compound	symmetry	theory	remark	E_form [eV atom⁻¹]
Mg₂CuAlS₄	No. 121	hybrid DFT (HSE06)	-	-1.25
TaW₆Ti	No. 123	DFT-PBEsol	-	-0.09
PdNSe₂F₆	No. 65	vdW-DF-C09	doubtful: it includes the strain energy of another functional's geometry	-0.95
TiRuNi₃Si₃	No. 38	MACE-MPA-0 (machine-learned potential)	-	-0.52
CdHg₂S₂Se	No. 160	PET-OMAD-S (machine-learned potential)	-	-0.32
In₃AlGa₂P₃Sb₃	No. 157	DFT (r2SCAN)	-	-0.31
IrTi₇	No. 225	RPA@r²SCAN	-	-0.10
C9H10As2	P21	SCAN+rVV10	doubtful: it includes the strain energy of another functional's geometry	0.15